Calculated properties

With DFT (PBEsol), we obtain for Ti substituting for Cr in CrIr3 (Pm-3m) (1 in 8) a substitution energy of -1.8 eV.

With DFT (r2SCAN), we obtain for Fe substituting for Mo in rocksaline MoMgN2 (1/8 substitution) a lattice constant a of 2.914 Å, a lattice constant c of 10.49 Å, a mean distance from the doped site to its 6 nearest neighbours of 2.151 Å and a change in volume per atom of -0.033 %.

Calculations on ordered Rb0.5Cs0.5Au2As (F222) with r2SCAN+rVV10 yield a volume of 33 Å³/atom.

With hybrid DFT (HSE06), we obtain for Ga2AlAg3S6 (P31m) a volume of 19 Å³/atom.